Formula	Space group	Functional	Remark	Highest optical phonon frequency at Γ [1/cm]
ordered CdS0.2Se0.8	R3m	GGA-PBEsol	without LO-TO splitting	273
PbCdSn2Se4	C2/m	HSE	without LO-TO splitting	153